Task: estimate the r²SCAN+rVV10 result for orthorhombic Ba₂ZnBi₂(011) covered by monoclinic Nb₆C₅(110).
Answer: shortest interfacial contact distance 2.01 Å and interface dipole 0.01 eV